LAK with a full core hole on r2SCAN geometries predicts that an O atom (neighbours Zn at 1.91 Å (which has 4 O), In at 2.10 Å (5 O), Zn at 2.10 Å (4 O), In at 2.22 Å (5 O)) in InGaZnO4 in a low-density amorphous state at 5.24 g/cm³ (sample 4, generated by quenching, no defect introduced, smeared by 1 eV, energy axis anchored to the peak position measured for ZnO) (remark: not checked against measurements; a learned potential made the glass) has an O K-edge XAS peak cross-section (1st of 3 peaks) of 1.00 Mb, an oxygen K-edge photoabsorption cross section at peak 2 of 3 of 0.83 Mb and an O K-edge XAS peak height (absolute cross section, 3rd of 3 peaks) of 0.41 Mb.